[harmonic transition-state theory on rev-vdW-DF2] Al(C₂H₅)₃Cl(ads) → Al(C₂H₅)₃(ads) + Cl(ads) on Al-terminated Al₃Ta(110) (remark: this method missed its lab check on barriers; the barrier may be too low, as DFT didn't follow the whole path): log10 of the forward rate constant in s⁻¹ (200 °C) = 8.2, log10 of the forward rate constant in s⁻¹ (300 °C) = 9.1, log10 of the forward rate constant in s⁻¹ (400 °C) = 9.7, log10 of the backward rate constant in s⁻¹ (300 °C, per site at unit coverages) = 7.7
[harmonic transition-state theory on r2SCAN+rVV10//rev-vdW-DF2] reaction TiCpCl2* → TiCpCl* + Cl* on Al-terminated Al3Ti(110) (remark: the same calculation in rev-vdW-DF2 missed its lab check on barriers; may include the slab's own magnetism): log10 of the forward rate constant in s⁻¹ (200 °C) = 9.6, log10 of the forward rate constant in s⁻¹ (300 °C) = 10.2, log10 of the forward rate constant in s⁻¹ (400 °C) = 10.6, log10 of the backward rate constant in s⁻¹ (300 °C, per site at unit coverages) = 12.8
[harmonic transition-state theory on r2SCAN+rVV10//rev-vdW-DF2] loss of one H atom from adsorbed CH₃C(O)CHCCHCH to the Ir(111) surface, leaving CH₃C(O)CHCCHC* and H* (remark: the same calculation in rev-vdW-DF2 missed its lab check on barriers): log10 of the forward rate constant in s⁻¹ (200 °C) = 8.9, log10 of the forward rate constant in s⁻¹ (300 °C) = 9.6, log10 of the forward rate constant in s⁻¹ (400 °C) = 10.2, log10 of the backward rate constant in s⁻¹ (300 °C, per site at unit coverages) = 8.7
[harmonic transition-state theory on r2SCAN+rVV10//rev-vdW-DF2] the reaction CH2CHCH* + O* → CH2CCH* + OH* on Cu(111) (remark: the same calculation in rev-vdW-DF2 missed its lab check on barriers): log10 of the forward rate constant in s⁻¹ (200 °C, per site at unit coverages) = 1.2, log10 of the forward rate constant in s⁻¹ (300 °C, per site at unit coverages) = 3.4, log10 of the forward rate constant in s⁻¹ (400 °C, per site at unit coverages) = 4.9, log10 of the backward rate constant in s⁻¹ (300 °C, per site at unit coverages) = 0.3
[harmonic transition-state theory on rev-vdW-DF2] the reaction CH3CH* → CH3C* + H* on Sc/Si-terminated ScSi(010) (axes c < a < b) (remark: this method missed its lab check on barriers): log10 of the forward rate constant in s⁻¹ (200 °C) = 5.1, log10 of the forward rate constant in s⁻¹ (300 °C) = 6.4, log10 of the forward rate constant in s⁻¹ (400 °C) = 7.3, log10 of the backward rate constant in s⁻¹ (300 °C, per site at unit coverages) = 3.7
[harmonic transition-state theory on rev-vdW-DF2] the reaction N2H4* + Cl* → NH2NH* + HCl* on Mo(111) (remark: this method missed its lab check on barriers; freeing the products takes more than this barrier; a reactant or product has no intact minimum): log10 of the forward rate constant in s⁻¹ (200 °C, per site at unit coverages) = 0.3, log10 of the forward rate constant in s⁻¹ (300 °C, per site at unit coverages) = 2.6, log10 of the forward rate constant in s⁻¹ (400 °C, per site at unit coverages) = 4.2
[harmonic transition-state theory on RPBE//rev-vdW-DF2] reaction Ru(tmm)* → Ru* + tmm* on Al-terminated RuAl(100), tmm: trimethylenemethane: log10 of the forward rate constant in s⁻¹ (200 °C) = -5.5, log10 of the forward rate constant in s⁻¹ (300 °C) = -2.5, log10 of the forward rate constant in s⁻¹ (400 °C) = -0.4, log10 of the backward rate constant in s⁻¹ (300 °C, per site at unit coverages) = -1.9
[harmonic transition-state theory on r2SCAN+rVV10//rev-vdW-DF2] the reaction SiI2N(CH3)2* → SiIN(CH3)2* + I* on Si-terminated NbSi2(10-12) (remark: the same calculation in rev-vdW-DF2 missed its lab check on barriers): log10 of the forward rate constant in s⁻¹ (200 °C) = 9.1, log10 of the forward rate constant in s⁻¹ (300 °C) = 9.7, log10 of the forward rate constant in s⁻¹ (400 °C) = 10.1, log10 of the backward rate constant in s⁻¹ (300 °C, per site at unit coverages) = 2.3